At the DFT (r2SCAN) level, ZnSnTeO6 [P321, #150] shows a Zn root mean square displacement (1D RMSD) at 298 K of 0.083 angstrom, a Sn root mean square displacement (1D RMSD) at 298 K of 0.061 angstrom, a Te root mean square displacement (1D RMSD) at 298 K of 0.057 angstrom and an O root mean square displacement (1D RMSD) at 298 K of 0.076 angstrom.
According to r2SCAN with spin–orbit coupling, conduction electrons in K2CuAs [Cmcm, #63] has a peak relaxation-time-normalized power factor at 300 K with S at least 100 μV K⁻¹ in absolute value of 3.6 ×10¹⁰ W/(m K² s), a peak relaxation-time-normalized power factor at 600 K with S at least 100 μV K⁻¹ in absolute value of 12 ×10¹⁰ W/(m K² s) and a peak relaxation-time-normalized power factor at 900 K with S at least 100 μV K⁻¹ in absolute value of 32 ×10¹⁰ W/(m K² s).
According to HSE06 with spin–orbit coupling, holes in Ba2Ca2As2O [I4/mmm, #139] has a Seebeck coefficient at 600 K and a carrier concentration of 1e+18 cm⁻³ of 479 μV/K, a Seebeck coefficient at 600 K and a carrier concentration of 1e+19 cm⁻³ of 285 μV/K, a Seebeck coefficient at 600 K and a carrier concentration of 1e+20 cm⁻³ of 125 μV/K and a Seebeck coefficient at 600 K and a carrier concentration of 1e+21 cm⁻³ of 57 μV/K.
At the DFT (r2SCAN) level, La4As3 [I-43d] shows a temperature coefficient of resistance (TCR) at 300 K of 0.34 % per K, an electrical resistivity at 77 K of 47 μΩ-cm, an electrical resistivity ρ at 300 K of a 8 nm wire oriented along the most favourable of the three axes of 250 μΩ-cm, a current-weighted average electron MFP ⟨ℓ⟩ at 300 K of 1.1 nm, a τ_Drude (300 K) of 4.4 fs and an electronic thermal conductivity from the Wiedemann–Franz law at 300 K of 3.3 W/m-K.
At the hybrid DFT (HSE06) level, BaSiSe3 [C2/m, #12] shows an electronic dielectric constant of 5.41, a n of 2.33, an optical anisotropy Δn of 0.199, a sub-bandgap reflectance of 0.159 and an αel of 20.1 Å³ per formula unit.
According to r2SCAN+U and HSE06, K2Ni(H2P2O7)2·2H2O [P-1] has a highest LO frequency of the IR-active modes of 3461 cm-1.
According to r2SCAN+U, CaNiF5 [C2/c, #15] (remark: without LO-TO splitting) has an ω_max(Γ) of 661 cm-1.
At the DFT (r2SCAN) level, magnesium iodate [P2_1, #4] shows a C46 of 0.2 GPa.
According to r2SCAN with spin–orbit coupling, SrSb2 [P2_1/m, #11] (remark: The undoped crystal's own electrons and holes change the coefficient by 10 μV/K or more up to 10¹⁹ per cm³ at 300 K, up to 10²⁰ at 600 K and up to 10²⁰ at 900 K, and the second set's often at heavier doping and lower temperature too. Those values, of which some even have their sign reversed, hang on the gap, and on giving electrons and holes the same relaxation time. r2SCAN usually makes a gap too narrow. HSE06 gives these bands a gap of 0.07 eV) has a S_undoped(300 K) with DOS scattering of 53 μV/K, a S_undoped(600 K) with DOS scattering of 41 μV/K and a S_undoped(900 K) with DOS scattering of 33 μV/K.
At the r2SCAN+U level, Ba7Fe(BO3)6 [R-3, #148] shows a nearest-neighbour B–O distance of 1.37 angstrom, a nearest-neighbour Fe–O distance of 2.04 angstrom and a nearest-neighbour Ba–O distance of 2.64 angstrom.
According to r2SCAN with spin–orbit coupling, conduction electrons in In2GeTe [I-42d, #122] (remark: The undoped crystal's own electrons and holes change the coefficient by 10 μV/K or more up to 10¹⁸ per cm³ at 600 K and up to 10¹⁸ at 900 K, and the second set's often at heavier doping and lower temperature too. Those values hang on the gap, and on giving electrons and holes the same relaxation time. r2SCAN usually makes a gap too narrow. HSE06 gives these bands a gap of 0.36 eV) has a Seebeck coefficient at 600 K and a carrier concentration of 1e+18 cm⁻³ of -118 μV/K and a Seebeck coefficient at 600 K and a carrier concentration of 1e+19 cm⁻³ of -67 μV/K.
At the DFT (r2SCAN) level, VFeRuAl [F-43m, #216] (remark: may be too low, without LO-TO splitting) shows a maximum phonon frequency of 430 cm-1.
According to r2SCAN with spin–orbit coupling, conduction electrons in Ca3PbH2 [Cmcm, #63] (remark: The undoped crystal's own electrons and holes change the coefficient by 10 μV/K or more up to 10¹⁸ per cm³ at 300 K, up to 10¹⁹ at 600 K and up to 10¹⁹ at 900 K, and the second set's often at heavier doping and lower temperature too. Those values hang on the gap, and on giving electrons and holes the same relaxation time. r2SCAN usually makes a gap too narrow. HSE06 gives these bands a gap of 0.26 eV) has a Seebeck coefficient at 600 K and a carrier concentration of 1e+18 cm⁻³ of -95 μV/K, a Seebeck coefficient at 600 K and a carrier concentration of 1e+19 cm⁻³ of -178 μV/K and a Seebeck coefficient at 600 K and a carrier concentration of 1e+20 cm⁻³ of -102 μV/K.
At the DFT (r2SCAN) level, W2Ga5 [P4/mbm, #127] shows an average on-site IFC (W) of 224 N/m and an average on-site IFC (Ga) of 115 N/m.
At the r2SCAN+rVV10 level, Zn2Sn2Sb3As [C2, #5] shows a lattice vibrational free energy at 50 K of 24 meV atom⁻¹, a lattice vibrational free energy at 100 K of 18 meV atom⁻¹, a lattice vibrational free energy at 200 K of -7 meV atom⁻¹, a lattice vibrational free energy at 298 K of -43 meV atom⁻¹, a lattice vibrational free energy at 600 K of -198 meV atom⁻¹ and a lattice vibrational free energy at 1000 K of -463 meV atom⁻¹.
According to DFT (r2SCAN), MnSc2Se4 [C2/m] (at 600 K) has an a-axis κph within one 100 nm crystallite of 0.94 W/m-K, a lattice thermal conductivity along the b axis within a single 100 nm grain of 1.7 W/m-K and a lattice thermal conductivity along the c axis within a single 100 nm grain of 1.2 W/m-K.